Task: estimate the DFT (PBEsol) result for Li2Pd2H in P4/mmm.
Answer: formation energy per atom -0.41 eV atom⁻¹